First-principles data

PBEsol run on CoMn3Ni4 (P4/mmm) (remark: not the ground state) finished: C13 = 177.6 GPa, C33 = 367.8 GPa, C44 = 171.5 GPa, largest atomic spin magnetic moment = 1.788 μ_B, Poisson's ratio (Voigt–Reuss–Hill average) = 0.266, speed of sound (longitudinal, polycrystalline) = 6.453 km s⁻¹
PBEsol run on Li2YAlO4 (I-42m) finished: C13 = 77.31 GPa, C33 = 100.5 GPa, C44 = 56.30 GPa, Poisson's ratio (Voigt–Reuss–Hill average) = 0.307, speed of sound (longitudinal, polycrystalline) = 6.768 km s⁻¹, transverse sound velocity v_t of the polycrystalline aggregate = 3.568 km s⁻¹